Simulation summary

formula; space group; method; remark; total magnetic moment per atom [μB per atom]
NOI; Pmc21; r2SCAN+D4; -; 0.00
PrIn4Te5; R-3m; r2SCAN; 4f moments left out; 0.00
RuVSbO6; P42nm; r2SCAN; -; 0.00
PmBiO3; Cm; r2SCAN; 4f moments left out; 0.00
Rb3GeSe3; C2/m, No. 12; r2SCAN+rVV10; -; 0.00
ScCrB3; Cmcm, No. 63; r2SCAN; -; 0.00
La3Ir9Pb2B4; P6/mmm, No. 191; r2SCAN; -; 0.00
Ca3CrN3; Cmcm, No. 63; r2SCAN; -; 0.00
CoNi2; Immm, No. 71; r2SCAN; -; 1.09
ZrCu2P2; P-3m1; HSEsol; -; 0.00
K3NaPt2C4; P63mc, No. 186; r2SCAN; -; 0.00
PrRu2P2; I4/mmm, No. 139; r2SCAN; 4f moments left out; 0.00
RhAl2; Pnma, No. 62; r2SCAN; -; 0.00
cesium pentafluoroaluminate; P-6m2, No. 187; r2SCAN; -; 0.00
Fe3Co4Si; Im-3m, No. 229; PBE; -; 1.78
K4MgCr2F11; C2/c, No. 15; HSE06; -; 0.00